First-principles data

[r²SCAN] Hf3Ga (space group Pm-3n): formation energy per atom = -0.2 eV atom⁻¹
[GGA-PBEsol] Mg2La2Pd (space group I4/mmm): formation energy per atom = -0.3 eV atom⁻¹
[r²SCAN] ZrIr2Cu (space group P4/mmm): formation energy per atom = -0.6 eV atom⁻¹
[r²SCAN+D4] Ag2ZnSiTe4 (space group I-4) (remark: doubtful: it includes the strain energy of another functional's geometry): formation energy per atom = -0.2 eV atom⁻¹
[DFT-LDA] TaRuAl (space group P-62m) (remark: doubtful: it includes the strain energy of another functional's geometry): formation energy per atom = -0.4 eV atom⁻¹
[PET-MAD-S 1.6 (machine-learned potential)] AlW4 (space group I4/m): formation energy per atom = 0.0 eV atom⁻¹
[MS-B86bl] MnFe7N2 (space group I4/mmm): formation energy per atom = 0.0 eV atom⁻¹
[DFT-LDA] Zr2TiPdSi4 (space group Pm) (remark: doubtful: it includes the strain energy of another functional's geometry): formation energy per atom = -0.7 eV atom⁻¹
[GGA-PBEsol] Sc2InYN4 (space group P4mm): formation energy per atom = -1.4 eV atom⁻¹
[r²SCAN+rVV10] HfMoS3Te (space group P3m1): formation energy per atom = -1.1 eV atom⁻¹
[GGA-PBEsol] LiTaO2 (space group P63/mmc): formation energy per atom = -2.5 eV atom⁻¹
[HSE] Au2Sn (space group I4/mmm) (remark: doubtful: it includes the strain energy of another functional's geometry): formation energy per atom = -0.1 eV atom⁻¹